Compound & Space group & Theory & ΔH_f [eV per atom] \\
\hline
wurtzite-stannite Cu2S4SiZn & - & DFT-r2SCAN & -0.68 \\
Ta8InC4 (tantalum indium carbide) & #12 & DFT-r2SCAN & -0.55 \\